First-principles data

At the HSE06 level, tetragonal BeZn4S5 (space group I-4m2) (constrained to the BeZn4Se5 lattice) shows a calculated smallest direct gap of 3.010 eV.
At the TASK level, rhombohedral Ga4Al3P4As3 (space group R3m) shows a calculated smallest direct gap of 2.196 eV.
At the TASK level, trigonal MgZn7S5Se3 (space group P3m1) shows a calculated smallest direct gap of 3.156 eV.
At the WC level, trigonal Al2BP2As (space group P3m1) shows a calculated smallest direct gap of 1.171 eV.
At the HSE06+D3 level, LuScTe2BrCl (space group Pmm2) (+1.5% biaxial strain in the (001) plane) shows a calculated smallest direct gap of 1.887 eV, an E(ε) − E(0) of 4.333 meV per atom and a mean in-plane stress σ∥ (positive = tensile) of 1.347 GPa.
According to DD-r2SCANH, Na2SrGeCl6 (space group R3) has a calculated smallest direct gap of 6.569 eV.
According to mBJ, BTeF (space group Amm2) has a calculated smallest direct gap of 2.880 eV.
According to DD-r2SCANH, CsZn4P2As (space group P4/mmm) has a calculated smallest direct gap of 1.008 eV.
At the r2SCANh level, tetragonal Cd3SeTe2 (space group P-4m2) shows a calculated smallest direct gap of 1.459 eV.
At the vdW-DF-C09 level, MgSc2SnO6 (space group R3) shows a calculated smallest direct gap of 3.804 eV.
At the PBEsol0 level, hexagonal LaHCl2 (space group P63/mmc) shows a calculated smallest direct gap of 6.177 eV.
According to DD-RSH-CAM, pyrite-type tin(IV) oxide (+1% [111] uniaxial strain, lateral dimensions fixed) has a calculated smallest direct gap of 3.671 eV. Experiment gives SnO2 (P42/mnm) a band gap of 3.7 eV (n-type).